CH₃N₅ [P2₁2₁2₁, No. 19]
functional: HSE
calculated band gap: 4.94 eV

iron(II) dithionate (FeS₂O₆) [P-1, No. 2]
functional: HSE
calculated band gap: 3.81 eV

CuBaSb [P-6m2, No. 187]
functional: HSE
calculated band gap: 0.33 eV

RhCoLiF₆ [P4₂nm, No. 102]
functional: HSE
calculated band gap: 3.96 eV